Compound & Symmetry & Functional & Result \\
\hline
NaNbO$_{2}$ & P6$_{3}$/mmc & DFT-r2SCAN & G 111.9 GPa; Young's modulus of elasticity 273 GPa \\
LiTi$_{2}$Cl$_{6}$ & C2 & r2SCAN+U+rVV10 & transport spin polarization for the optimal current direction 0.0 %; largest altermagnetic band splitting 0.00 eV; average AM spin splitting 0.000 eV; energy gain of the most stable altermagnetic configuration over the lowest non-altermagnetic one -0.9 meV per magnetic atom \\
AgRhTe$_{4}$ & P2$_{1}$/c & DFT-r2SCAN & negative of the reaction energy for O$_{2}$ uptake 3.26 eV per molecule; O$_{2}$ uptake by weight in the first reaction step 3.7 % \\
Sc$_{3}$SBr$_{7}$ & P3m1 & G0W0@r2SCAN, before the exciton & one-shot GW bandgap before subtracting the exciton binding energy 4.76 eV \\